DFT results

Crystal  Symmetry  System  Theory  Result
MnW(PO4)2  P21/m  -  r²SCAN+U  energy of formation -2.30 eV per atom
Ba6N3H2Br  C2/m  -  diffusion Monte Carlo on cohesion (with LDA's fixed nodes, against r²SCAN)  correction by diffusion Monte Carlo to the cohesive energy -0.10 eV per atom
RuAl12  Im-3  -  r²SCAN  shear modulus 69 GPa; Young's modulus 169 GPa
AgMg2AlSe4  Pmn21  (110) face  r²SCAN  ionization potential 6.07 eV